Calculated properties

HP-KB3O5 (space group C2/c)
functional: r²SCAN
remark: without LO-TO splitting
highest zone-center phonon frequency: 1425 cm⁻¹

monoclinic Al6B4Cu2O17 (space group Cm)
functional: r²SCAN
remark: without LO-TO splitting
highest zone-center phonon frequency: 1410 cm⁻¹

tetragonal HfMgO6W (space group P42nm)
functional: r²SCAN
remark: without LO-TO splitting
highest zone-center phonon frequency: 883 cm⁻¹

rhombohedral Ag6AlF12 (space group R-3)
functional: r²SCAN
remark: without LO-TO splitting
highest zone-center phonon frequency: 553 cm⁻¹